amorphous InGaZnO4 with a low mass density of 5.24 g cm⁻³, Zn atom (bonded to 4 O at 1.92 to 2.04 Å), quenched sample no. 6, free of defects by HSE06 on r2SCAN geometries (remark: such values missed their lab check; a learned potential made the glass) -> quadrupole coupling C_Q of ⁶⁷Zn -18.7 MHz